DFT results

Crystal  Space group  Theory  Result
Tl2PbI4  C2/m  r2SCAN+SOC  CBM effective mass 0.30 m0
L12 Ti3Al  -  hybrid DFT (HSE06)  near-Fermi-level density of states (DOS, window half-width ≈ 0.2 eV) 0.635 states/eV per atom